Simulation summary

Crystal & Symmetry & Functional & Volume [Å³ per atom] \\
\hline
ZrTiAgAu & No. 99 & DFT-r2SCAN & 19 \\
Rb$_3$GdI$_6$ & No. 5 & r2SCAN+rVV10 & 51 \\